Simulation summary

[DFT (r2SCAN)] SrCu₄As₂ [#166]: density of states within about 0.4 eV of the Fermi energy = 0.207 states/eV per atom
[DFT-LDA] C14 HfAl2 [P63/mmc], neutral Al-on-Hf antisite, 36-atom cell: density of states within about 0.4 eV of the Fermi energy = 0.403 states/eV per atom
[DFT (PBEsol)] TaNbCN [#156], substitutional B impurity at the C site, 1/9 substitution: density of states within about 0.4 eV of the Fermi energy = 0.526 states/eV per atom
[PBE+D3(BJ)] α-AgF2 [Pbca]: density of states within about 0.4 eV of the Fermi energy = 0.560 states/eV per atom